1. bare W(110) slab, reaction MoF6 → MoF5* + F* at a full inhibitor layer of butanethiol (bound by BuSH → C4H9* + S* + ½ H2; 2.7 per nm²), 1.48 nm² surface unit cell: r²SCAN+rVV10 (remark: an unconfirmed saddle; its electronic state is in doubt; the inhibitors move aside, over an unknown barrier) r‡(Mo–F) for the reacting atoms 1.90 Å, r‡(Mo–W) for the reacting atoms 3.92 Å, r‡(F–W) for the reacting atoms 3.80 Å